DFT results

- iron chromite (Fd-3m): r2SCAN0 modulus of elasticity in shear (isotropic) 72.3 GPa, polycrystalline Young's modulus E 194 GPa, isotropic Poisson ratio ν 0.344, C<sub>11</sub> 270 GPa, C<sub>12</sub> 177 GPa, C<sub>13</sub> 177 GPa [experimental value: shear modulus 104.9 GPa (chromite, spinel, single crystal, 298 K), C11 322.5 GPa (chromite, single crystal, 298 K), C12 143.7 GPa (chromite, single crystal, 298 K)]
- andradite (Ca<sub>3</sub>Fe<sub>2</sub>Si<sub>3</sub>O<sub>12</sub>): r2SCAN+rVV10 Fe spin magnetic moment m<sub>s</sub> 3.98 μ_B